Relaxed structures from a DFT study of an O vacancy near the interface of Al2O3 on In-terminated InAs(001)

They can include metastable forms and reference structures, such as a clean host or a free molecule. Learned potentials proposed many of the starting structures, and made any amorphous part.

A reaction's end (Al62As40H4In48O103), relaxed in r2SCAN:
257
Lattice="12.2171 0 0 0 12.2171 0 -0.1269 -0.2775 28.9809" pbc="T T T"
In 3.236 5.429 0.022
In 2.649 0.159 0.339
In 8.964 6.111 0.521
In 6.292 8.705 0.473
In 11.929 9.043 0.52
In 6.126 2.946 0.597
In 9.194 11.833 0.633
As 1.404 4.11 1.459
As 4.473 7.247 1.643
As 1.498 10.515 1.79
As 10.758 1.259 1.92
As 4.431 1.396 1.865
As 10.679 7.332 2.046
As 7.432 10.512 1.998
As 7.606 4.494 2.065
In 0.11 5.717 3.241
In 3.054 8.883 3.207
In 2.904 2.918 3.341
In 9.191 2.855 3.369
In 9.094 8.939 3.392
In 5.939 12.064 3.446
In 5.972 5.941 3.459
In 0.065 11.975 3.46
As 1.586 7.315 4.783
As 1.567 1.296 4.949
As 7.638 1.29 4.865
As 4.518 4.31 4.917
As 10.782 4.3 4.883
As 7.608 7.398 4.934
As 4.523 10.368 4.869
As 10.706 10.407 4.895
In 6.111 2.78 6.42
In 9.193 5.817 6.374
In 3.057 5.857 6.441
In 0.037 8.814 6.35
In 6.112 8.917 6.44
In 3.071 11.918 6.43
In 9.159 11.935 6.389
In -0.001 2.76 6.463
As 10.691 1.204 7.938
As 1.584 4.254 7.944
As 7.694 4.267 7.929
As 4.659 7.315 7.945
As 10.768 7.276 7.922
As 1.551 10.351 7.908
As 4.655 1.175 7.953
As 7.681 10.398 7.953
In 9.227 8.812 9.416
In 3.162 8.88 9.415
In 0.025 11.887 9.427
In 3.102 2.698 9.456
In 9.183 2.71 9.49
In 0.055 5.722 9.486
In 6.165 5.755 9.49
In 6.2 11.904 9.536
As 1.701 7.259 10.873
As 10.746 10.348 10.942
As 1.568 1.157 10.982
As 4.671 4.146 10.99
As 10.833 4.099 11.016
As 7.763 7.253 10.965
As 4.677 10.33 11.019
As 7.719 1.197 11.09
In 0.171 8.805 12.295
In 9.285 5.65 12.443
In 3.143 5.706 12.457
In 6.235 8.755 12.514
In 3.148 11.905 12.497
In 9.297 11.857 12.57
In 0.09 2.571 12.675
In 6.072 2.593 12.658
As 11.004 7.177 13.741
As 1.632 10.259 13.942
As 7.784 4.128 13.993
As 4.868 7.009 13.966
As 7.665 10.392 14.029
As 1.628 4.245 14.092
As 4.42 1.19 14.193
As 10.954 0.883 14.281
H 8.24 7.192 15.018
In 9.447 8.777 15.011
In 3.339 8.747 15.139
In 9.035 2.28 15.346
In 0.112 5.814 15.557
In 6.906 6.018 15.624
In 5.958 11.811 15.62
In 3.526 3.364 15.681
In 0.2 11.266 15.876
O 7.352 1.163 15.99
O 4.81 10.034 16.033
H 5.176 3.843 16.054
O 11.01 9.748 16.211
H 3.243 5.286 16.622
O 10.92 5.195 16.833
O 6.558 7.739 16.882
O 1.203 6.976 16.966
O 3.767 7.792 17.156
Al 5.192 8.785 17.202
O 1.248 0.255 17.294
O 8.926 2.697 17.374
O 2.441 2.775 17.406
O 9.498 7.768 17.357
O 8.051 5.328 17.497
O 8.544 9.938 17.48
Al 9.69 6.033 17.624
O 1.33 9.909 17.563
Al 7.225 1.388 17.743
Al 2.761 6.386 17.715
Al 10.429 9.362 17.811
O 5.985 0.112 17.92
Al 0.935 1.865 17.923
O 11.466 1.998 17.874
Al 7.856 8.353 17.852
Al 1 8.312 18.096
Al 8.151 3.838 18.446
Al 1.804 11.303 18.495
O 8.588 0.631 18.613
O 5.85 9.661 18.571
Al 9.972 1.894 18.74
O 6.676 2.851 18.675
Al 8.688 11.154 18.713
O 10.458 10.883 18.818
O 11.645 8.5 18.899
O 3.431 11.357 18.948
Al 2.884 3.325 19.033
Al 5.113 11.253 18.963
O 2.494 5.061 19.066
O 2.216 7.595 19.228
O 5.528 5.185 19.397
O 9.742 5.965 19.396
O 7.523 7.719 19.474
O 1.553 2.287 19.63
O 9.147 3.216 19.823
Al 5.789 3.595 20.033
Al 6.213 6.59 20.021
O 8.008 10.273 20.03
O 0.764 11.696 19.982
O 4.194 2.763 20.114
Al 11.179 11.659 20.216
O 0.03 6.259 20.314
O 5.117 7.946 20.318
Al 6.491 9.261 20.308
O 10.565 1.076 20.362
Al 10.902 5.115 20.426
O 11.456 3.51 20.523
Al 1.733 5.781 20.519
Al 3.383 8.056 20.476
Al 11.494 7.923 20.585
Al 8.875 6.728 20.821
O 5.496 10.837 20.762
O 9.775 8.232 21.041
Al 0.742 2.9 21.057
O 2.88 9.545 21.241
Al 10.008 2.523 21.386
O 7.298 6.192 21.359
Al 1.484 0.065 21.524
O 2.946 6.662 21.469
Al 8.878 9.813 21.517
O 3.243 0.186 21.636
O 6.639 3.663 21.587
O 1.623 4.322 21.626
O 10.557 10.636 21.556
O 5.863 1.166 21.674
Al 4.169 1.749 21.652
O 9.95 5.591 21.817
O 0.242 8.38 21.928
Al 4.022 10.746 21.926
O 7.262 8.899 22.004
O 0.754 1.528 22.16
Al 6.548 11.837 22.286
O 8.695 1.767 22.354
O 8.222 11.258 22.387
Al 1.583 9.435 22.518
O 0.781 11.045 22.545
Al 7.005 2.268 22.629
Al 6.977 5.21 22.787
Al 3.908 6.507 22.937
O 3.728 2.771 22.958
O 10.884 3.093 22.966
O 5.15 5.243 22.972
Al 11.352 10.863 23.146
O 4.742 7.994 23.151
O 5.306 11.01 23.174
Al 1.394 4.664 23.395
O 0.04 5.717 23.362
Al 6.444 8.209 23.437
Al 8.918 0.299 23.485
O 10.779 0.321 23.547
Al 10.345 5.038 23.547
O 8.383 4.413 23.557
O 2.969 10.473 23.607
Al 11.982 1.816 23.693
O 7.097 0.672 23.809
Al -0.058 7.514 23.783
O 1.737 8.299 23.821
Al 4.689 3.815 23.925
O 2.753 5.648 24.044
O 7.101 6.665 24.045
O 6.246 2.938 24.187
O 11.438 9.424 24.166
O 0.96 3.246 24.331
O 10.384 6.799 24.272
Al 4.22 11.373 24.467
O 6.505 9.14 25.006
O 8.877 11.395 24.967
O 4.435 0.755 25.062
Al 2.635 9.231 25.055
Al 8.298 3.706 25.17
O 0.581 0.976 25.255
Al 6.422 1.356 25.35
O 10.014 4.22 25.375
O 4.452 4.606 25.561
Al 7.441 10.519 25.572
Al 3.334 6.011 25.725
O 0.33 7.56 25.657
Al 7.25 6.46 25.831
O 3.531 7.803 25.769
O 4.168 10.212 25.8
O 8.12 2.069 25.909
Al 1.243 2.536 25.917
Al 11.954 9.314 25.894
Al 10.396 6.937 26.007
O 1.401 10.195 25.993
O 7.191 4.681 26.198
Al 5.148 8.501 26.225
O 6.398 11.795 26.231
O 11.357 10.968 26.386
Al 0.652 11.829 26.408
O 8.703 7.156 26.496
Al 4.033 1.454 26.637
Al 9.677 11.208 26.554
O 5.585 2.297 26.725
O 2.72 2.479 26.738
O 5.806 6.951 26.656
Al 5.602 4.091 26.792
Al 10.829 4.093 26.919
O 10.69 8.484 26.898
O 8.392 10.008 26.957
O 0.112 3.178 27.071
O 2.237 5.683 27.061
O 11.361 5.774 27.067
Al 5.066 11.044 27.139
Al 0.714 6.651 27.15
Al 8.687 1.8 27.614
O 3.981 0.034 27.739
O 9.514 0.249 27.71
Al 9.087 8.601 27.768
O 5.457 9.469 27.764
O 0.94 0.379 27.997
O 9.998 2.926 27.976
H 9.096 5.086 27.989
O 4.978 4.263 28.429
O 0.949 7.667 28.492
O 7.495 1.518 28.826
In 11.893 2.042 28.831
O 8.036 7.734 28.949
O 10.012 9.753 28.973

A reaction's end (Al62As40H4In48O103), relaxed in r2SCAN:
257
Lattice="12.2171 0 0 0 12.2171 0 -0.1269 -0.2775 28.9809" pbc="T T T"
In 3.282 5.444 0.019
In 2.686 0.177 0.327
In 8.949 6.13 0.546
In 6.304 8.752 0.511
In 11.94 9.03 0.487
In 6.157 2.98 0.605
In 9.223 11.837 0.63
As 1.386 4.187 1.444
As 4.443 7.317 1.638
As 1.459 10.569 1.772
As 10.731 1.321 1.913
As 4.407 1.482 1.86
As 7.41 10.597 1.996
As 7.559 4.565 2.104
As 10.642 7.403 2.061
In 0.083 5.798 3.241
In 3.006 8.963 3.207
In 2.868 3.011 3.331
In 9.165 2.929 3.375
In 9.067 9.03 3.4
In 0.034 12.048 3.45
In 5.901 12.152 3.442
In 5.916 6.035 3.473
As 1.509 7.439 4.794
As 1.498 1.417 4.933
As 7.569 1.407 4.87
As 4.428 4.441 4.932
As 10.721 4.418 4.885
As 7.53 7.532 4.927
As 4.451 10.488 4.867
As 10.635 10.539 4.906
In 6.038 2.923 6.413
In 9.111 5.958 6.352
In 12.169 8.949 6.364
In 6.042 9.06 6.444
In 3 12.064 6.421
In 9.085 12.074 6.408
In 12.16 2.892 6.462
In 2.977 6.009 6.464
As 4.536 1.369 7.949
As 10.601 1.38 7.944
As 7.587 4.453 7.917
As 10.614 7.46 7.922
As 1.455 10.524 7.898
As 1.456 4.447 7.96
As 4.574 7.489 7.963
As 7.56 10.581 7.972
In 3.072 9.083 9.413
In 12.143 12.054 9.427
In 3.012 2.931 9.458
In 9.095 2.927 9.467
In 6.071 5.933 9.516
In 12.097 5.913 9.484
In 9.076 8.993 9.452
In 6.063 12.109 9.537
As 1.537 7.478 10.802
As 1.43 1.412 10.946
As 10.613 10.545 10.943
As 7.574 1.466 11.041
As 4.549 4.377 11.038
As 7.599 7.462 11.038
As 4.52 10.585 11.043
As 10.624 4.364 11.071
In 0.077 9.024 12.29
In 2.927 5.952 12.416
In 9.128 -0.099 12.477
In 3.018 0.022 12.498
In -0.048 2.833 12.63
In 9.127 5.928 12.602
In 6.02 8.969 12.551
In 6.055 2.902 12.699
As 10.958 7.425 13.8
As 7.575 10.603 13.941
As 1.336 10.727 13.877
As 4.358 7.472 13.982
As 1.563 4.383 14.064
As 10.648 1.254 14.208
As 4.473 1.35 14.231
As 7.473 4.594 14.211
In 9.362 9.064 15.03
In 2.933 9.338 15.299
In 8.753 2.64 15.358
In 0.053 5.918 15.53
In 3.553 3.489 15.615
H 8.357 7.711 15.551
In 5.965 11.825 15.667
In 5.524 5.84 15.821
In 11.985 11.723 15.763
O 7.201 1.327 16.016
O 4.723 9.999 16.146
O 11.05 9.893 16.251
O 6.516 7.572 16.743
O 10.974 5.066 16.787
O 1.332 6.869 17.038
O 1.23 0.187 17.193
O 4.092 7.2 17.225
Al 5.179 8.612 17.167
O 2.364 2.832 17.34
O 8.932 2.661 17.419
O 1.829 9.738 17.43
O 8.536 9.729 17.374
H 4.865 2 17.462
O 9.774 7.636 17.548
H 4.385 1.443 17.577
Al 8.005 8.001 17.555
Al 9.832 5.888 17.733
Al 7.331 1.324 17.772
O 11.478 1.847 17.781
O 8.169 5.306 17.809
Al 10.506 9.269 17.818
Al 0.949 1.81 17.871
Al 2.789 6.354 17.946
O 6.289 -0.167 17.952
Al 1.17 8.293 18.096
Al 1.924 11.263 18.345
O 8.726 0.509 18.508
Al 8.201 3.759 18.573
O 5.613 9.492 18.606
Al 8.612 11.011 18.571
Al 10.025 1.793 18.721
O 6.734 2.723 18.76
O 10.402 10.755 18.809
O 3.517 11.628 18.821
O 11.874 8.578 18.913
Al 2.925 3.201 18.991
Al 5.148 11.159 18.951
O 2.58 4.966 19.072
O 2.387 7.59 19.234
O 7.531 7.673 19.285
O 5.539 5.071 19.383
O 10.011 5.902 19.489
O 1.589 2.181 19.587
O 9.218 3.067 19.869
Al 6.354 6.468 19.887
O 0.826 11.556 19.857
O 7.983 10.215 19.962
O 4.208 2.679 20.114
Al 5.808 3.503 20.058
Al 11.211 11.543 20.142
Al 6.545 9.109 20.195
O 10.678 0.986 20.329
O 0.215 6.227 20.34
O 5.245 7.762 20.398
O 11.557 3.441 20.487
Al 11.112 5.074 20.547
Al 11.595 7.888 20.55
Al 3.537 7.966 20.529
Al 1.852 5.644 20.599
O 5.525 10.754 20.747
Al 9.042 6.622 20.834
O 9.853 8.177 20.96
Al 0.81 2.784 21.052
O 7.445 6.062 21.238
O 2.961 9.463 21.225
Al 1.535 -0.05 21.414
Al 10.093 2.414 21.375
Al 8.908 9.748 21.424
O 3.036 6.572 21.488
O 10.599 10.554 21.508
O 3.29 0.094 21.603
O 5.918 1.088 21.641
Al 4.216 1.65 21.643
O 6.694 3.582 21.586
O 1.701 4.2 21.651
O 10.097 5.548 21.885
O 0.283 8.312 21.945
O 7.336 8.801 21.933
Al 4.081 10.671 21.927
O 0.84 1.405 22.126
Al 6.592 11.74 22.227
O 8.766 1.684 22.345
O 8.269 11.175 22.346
Al 1.645 9.359 22.499
O 0.83 10.952 22.457
Al 7.068 2.172 22.611
Al 7.071 5.148 22.717
O 3.822 2.694 22.945
O 10.989 2.982 22.931
O 5.248 5.177 22.964
Al 4.009 6.433 22.952
Al 11.406 10.774 23.088
O 4.802 7.939 23.169
O 5.357 10.95 23.167
Al 8.973 0.21 23.45
Al 1.483 4.585 23.429
O 0.13 5.642 23.397
Al 6.519 8.16 23.384
O 10.844 0.225 23.509
O 8.461 4.355 23.522
Al 10.417 4.982 23.594
O 3.008 10.42 23.593
Al 12.065 1.701 23.666
O 7.147 0.592 23.781
Al 0.008 7.457 23.796
O 1.787 8.244 23.819
Al 4.782 3.741 23.909
O 2.84 5.594 24.048
O 7.206 6.617 23.963
O 6.34 2.868 24.178
O 11.488 9.379 24.166
O 1.052 3.147 24.319
O 10.463 6.743 24.295
Al 4.261 11.328 24.449
O 8.93 11.346 24.947
O 6.57 9.083 24.965
O 4.485 0.705 25.055
Al 8.336 3.634 25.126
Al 2.663 9.189 25.056
O 0.626 0.901 25.246
Al 6.484 1.29 25.332
O 10.07 4.152 25.341
O 4.501 4.512 25.54
Al 7.488 10.471 25.532
Al 3.444 5.972 25.735
O 0.382 7.538 25.674
Al 7.301 6.403 25.757
O 3.549 7.776 25.775
O 4.215 10.167 25.778
O 8.174 2.012 25.893
Al 1.303 2.454 25.914
Al 11.983 9.275 25.896
Al 10.432 6.9 26.026
O 1.435 10.158 25.997
O 7.253 4.629 26.16
Al 5.19 8.448 26.165
O 6.448 11.741 26.213
O 11.385 10.919 26.415
Al 0.68 11.779 26.419
O 5.79 6.847 26.497
O 8.725 7.117 26.478
Al 9.704 11.182 26.549
Al 4.1 1.395 26.639
O 5.647 2.246 26.713
O 2.764 2.386 26.763
Al 5.663 4.041 26.771
Al 10.894 4.044 26.88
O 10.723 8.437 26.926
O 8.426 9.973 26.928
O 0.17 3.131 27.047
O 11.412 5.725 27.049
O 2.307 5.657 27.052
Al 0.77 6.61 27.15
Al 5.118 10.98 27.119
Al 8.721 1.791 27.606
O 4.05 -0.028 27.746
O 9.521 0.226 27.702
O 5.519 9.394 27.715
Al 9.096 8.578 27.761
O 10.043 2.911 27.945
O 0.958 0.359 27.996
H 9.137 5.073 28.046
O 5.021 4.263 28.398
O 0.968 7.602 28.521
O 7.539 1.571 28.838
In 11.93 2.043 28.831
O 8.011 7.733 28.924
O 10.009 9.745 28.969

A reaction's end (Al62As40H4In48O103), relaxed in r2SCAN:
257
Lattice="12.2171 0 0 0 12.2171 0 -0.1269 -0.2775 28.9809" pbc="T T T"
In 3.238 5.437 0.019
In 2.652 0.166 0.337
In 8.967 6.119 0.518
In 6.294 8.711 0.47
In 11.931 9.051 0.518
In 6.129 2.953 0.593
In 9.195 11.841 0.63
As 1.406 4.117 1.456
As 4.475 7.255 1.639
As 1.5 10.524 1.788
As 10.76 1.267 1.917
As 4.432 1.405 1.863
As 10.681 7.341 2.044
As 7.433 10.52 1.995
As 7.607 4.502 2.061
In 0.112 5.726 3.239
In 3.056 8.892 3.204
In 2.906 2.927 3.339
In 9.193 2.863 3.366
In 9.096 8.948 3.389
In 5.941 12.072 3.442
In 5.974 5.949 3.455
In 0.066 11.983 3.458
As 1.587 7.324 4.78
As 1.567 1.305 4.947
As 7.639 1.299 4.862
As 4.519 4.32 4.915
As 10.783 4.309 4.88
As 7.609 7.407 4.931
As 4.524 10.377 4.867
As 10.707 10.416 4.892
In 0.038 8.823 6.347
In 6.112 2.789 6.417
In 9.194 5.827 6.371
In 3.058 5.867 6.439
In 6.113 8.927 6.438
In 3.072 11.927 6.427
In 9.16 11.945 6.386
In 0 2.77 6.461
As 10.691 1.214 7.935
As 1.585 4.265 7.941
As 7.695 4.278 7.926
As 4.66 7.325 7.942
As 10.769 7.286 7.919
As 1.552 10.361 7.905
As 4.656 1.185 7.95
As 7.682 10.408 7.95
In 9.228 8.822 9.414
In 3.162 8.89 9.412
In 0.026 11.898 9.424
In 3.103 2.709 9.453
In 9.183 2.721 9.488
In 0.056 5.733 9.484
In 6.167 5.766 9.488
In 6.201 11.915 9.533
As 1.702 7.269 10.871
As 10.747 10.359 10.939
As 1.569 1.168 10.978
As 10.834 4.11 11.014
As 4.672 4.156 10.987
As 7.763 7.263 10.963
As 4.678 10.34 11.016
As 7.72 1.208 11.088
In 0.173 8.816 12.292
In 9.285 5.661 12.442
In 3.145 5.717 12.454
In 6.236 8.766 12.511
In 3.149 11.915 12.493
In 9.298 11.866 12.567
In 0.092 2.581 12.673
In 6.072 2.603 12.655
As 11.006 7.188 13.737
As 1.633 10.269 13.939
As 7.785 4.136 13.991
As 4.87 7.02 13.964
As 7.667 10.402 14.027
As 1.63 4.256 14.089
As 4.42 1.199 14.19
As 10.956 0.892 14.277
H 8.243 7.201 15.015
In 9.449 8.787 15.009
In 3.339 8.757 15.138
In 9.036 2.288 15.343
In 0.114 5.825 15.554
In 6.91 6.028 15.622
In 5.959 11.82 15.617
In 3.526 3.373 15.679
In 0.201 11.276 15.873
O 7.354 1.17 15.987
O 4.812 10.043 16.031
H 5.176 3.844 16.055
O 11.012 9.758 16.208
H 3.252 5.293 16.624
O 10.922 5.204 16.83
O 6.561 7.748 16.88
O 1.206 6.984 16.964
O 3.769 7.801 17.154
Al 5.194 8.794 17.2
O 1.25 0.264 17.292
O 8.927 2.705 17.372
O 2.442 2.783 17.404
O 9.5 7.777 17.355
O 8.054 5.337 17.495
O 8.546 9.947 17.477
Al 9.692 6.042 17.622
O 1.333 9.917 17.559
Al 7.226 1.396 17.741
Al 2.763 6.395 17.713
Al 10.431 9.371 17.809
O 5.986 0.12 17.917
Al 0.937 1.874 17.921
O 11.467 2.005 17.871
Al 7.859 8.362 17.85
Al 1.003 8.321 18.093
Al 8.153 3.846 18.443
Al 1.807 11.311 18.492
O 8.589 0.64 18.612
O 5.852 9.669 18.569
Al 9.973 1.902 18.738
O 6.678 2.859 18.673
Al 8.69 11.162 18.71
O 10.46 10.892 18.816
O 11.648 8.509 18.897
O 3.433 11.365 18.946
Al 2.886 3.334 19.031
Al 5.115 11.261 18.96
O 2.496 5.07 19.064
O 2.219 7.605 19.225
O 5.53 5.193 19.395
O 9.745 5.974 19.394
O 7.525 7.727 19.472
O 1.554 2.295 19.628
O 9.148 3.224 19.82
Al 5.791 3.604 20.031
Al 6.215 6.599 20.018
O 8.01 10.282 20.028
O 0.767 11.704 19.979
O 4.196 2.771 20.112
Al 11.181 11.667 20.214
O 0.033 6.269 20.312
O 5.119 7.955 20.316
Al 6.493 9.269 20.306
O 10.567 1.085 20.36
Al 10.905 5.124 20.424
O 11.458 3.52 20.521
Al 1.735 5.789 20.518
Al 3.386 8.064 20.474
Al 11.497 7.932 20.582
Al 8.877 6.738 20.819
O 5.498 10.845 20.759
O 9.778 8.241 21.039
Al 0.744 2.909 21.055
O 2.883 9.554 21.239
Al 10.01 2.532 21.383
O 7.3 6.2 21.357
Al 1.486 0.073 21.522
O 2.949 6.671 21.466
Al 8.881 9.821 21.515
O 3.245 0.195 21.633
Al 4.172 1.758 21.65
O 6.641 3.671 21.584
O 1.625 4.33 21.625
O 10.56 10.645 21.554
O 5.865 1.175 21.672
O 9.952 5.599 21.816
O 0.245 8.389 21.925
Al 4.024 10.755 21.923
O 7.264 8.907 22.002
O 0.756 1.537 22.158
Al 6.55 11.846 22.284
O 8.698 1.776 22.352
O 8.224 11.267 22.384
Al 1.586 9.444 22.516
O 0.784 11.054 22.542
Al 7.007 2.277 22.626
Al 6.979 5.219 22.784
Al 3.91 6.515 22.935
O 3.73 2.78 22.955
O 10.886 3.101 22.963
O 5.153 5.252 22.97
O 4.745 8.002 23.149
Al 11.355 10.872 23.144
O 5.308 11.019 23.171
Al 1.397 4.673 23.393
O 0.043 5.726 23.36
Al 6.446 8.218 23.435
Al 8.92 0.308 23.482
O 10.781 0.329 23.545
Al 10.347 5.047 23.545
O 8.385 4.421 23.555
O 2.971 10.482 23.605
Al 11.985 1.824 23.691
O 7.1 0.681 23.806
Al -0.055 7.523 23.781
O 1.74 8.307 23.818
Al 4.691 3.823 23.922
O 2.756 5.657 24.041
O 7.104 6.673 24.042
O 6.249 2.946 24.184
O 11.441 9.432 24.164
O 0.962 3.254 24.329
O 10.387 6.807 24.27
Al 4.222 11.381 24.465
O 6.508 9.148 25.004
O 8.879 11.403 24.964
O 4.437 0.764 25.06
Al 2.638 9.239 25.052
Al 8.301 3.714 25.168
O 0.584 0.984 25.253
Al 6.424 1.364 25.348
O 10.016 4.228 25.372
O 4.454 4.614 25.559
Al 7.443 10.527 25.569
Al 3.336 6.019 25.723
O 0.334 7.569 25.655
Al 7.252 6.469 25.828
O 3.533 7.811 25.767
O 4.171 10.22 25.797
O 8.122 2.078 25.907
Al 1.245 2.545 25.915
Al 11.957 9.322 25.892
Al 10.398 6.945 26.004
O 1.404 10.204 25.991
O 7.194 4.689 26.196
Al 5.15 8.509 26.223
O 6.4 11.803 26.228
O 11.36 10.976 26.383
Al 0.655 11.837 26.406
O 8.705 7.165 26.493
Al 4.035 1.462 26.635
Al 9.681 11.216 26.551
O 5.588 2.305 26.722
O 2.723 2.488 26.736
O 5.808 6.959 26.653
Al 5.604 4.099 26.789
Al 10.831 4.101 26.917
O 10.692 8.492 26.895
O 8.395 10.017 26.955
O 0.114 3.186 27.069
O 2.239 5.69 27.058
O 11.364 5.783 27.063
Al 0.717 6.659 27.148
Al 5.069 11.052 27.136
Al 8.69 1.807 27.611
O 3.984 0.042 27.736
O 9.518 0.257 27.707
Al 9.09 8.609 27.766
O 5.46 9.477 27.761
O 0.943 0.387 27.994
O 10 2.934 27.974
H 9.101 5.095 27.986
O 4.98 4.271 28.426
O 0.951 7.675 28.49
O 7.498 1.524 28.824
In 11.895 2.049 28.828
O 8.039 7.742 28.947
O 10.015 9.76 28.971
